Calculated properties

r²SCAN+rVV10 run on a free-standing (001) film of 4 cation layers cut from polar orthorhombic (Pca21) Hf0.5Zr0.5O2, polar axis c, Hf and Zr in alternate planes, bare, faces named by its polarization as cut (remark: not checked against measurements; the film left that phase as it relaxed, and what it became depends on the search) finished: effective coordination number in cation layer 1 (counted from the polarization's positive face) = 4.9, effective coordination number in cation layer 2 (counted from the polarization's positive face) = 6.1, effective coordination number in cation layer 3 (counted from the polarization's positive face) = 6.1, effective coordination number in cation layer 4 (counted from the polarization's positive face) = 4.9
r²SCAN+rVV10 run on a free-standing (111) film of 5 cation layers cut from cubic P-43m ZrO2, with 4 H2O taken up on each face per 45 Å² cell (remark: not checked against measurements; the film left that phase as it relaxed, and what it became depends on the search; some molecules are loosely bound and turn easily; sensitive to the arrangement of H) finished: effective coordination number in cation layer 1 (counted from the face with the higher vacuum level) = 6.3, effective coordination number in cation layer 2 (counted from the face with the higher vacuum level) = 6.4, effective coordination number in cation layer 3 (counted from the face with the higher vacuum level) = 6.5, effective coordination number in cation layer 4 (counted from the face with the higher vacuum level) = 6.5, effective coordination number in cation layer 5 (counted from the face with the higher vacuum level) = 6.1
r²SCAN+rVV10 run on a free-standing (001) film of 2 cation layers cut from polar orthorhombic (Pca21) HfO2, polar axis c, with 2 × (O replaced by 2 F) on each face per 26 Å² cell, faces named by its polarization as cut (remark: not checked against measurements; the film left that phase as it relaxed, and what it became depends on the search) finished: effective coordination number in cation layer 1 (counted from the polarization's positive face) = 6.9, effective coordination number in cation layer 2 (counted from the polarization's positive face) = 6.9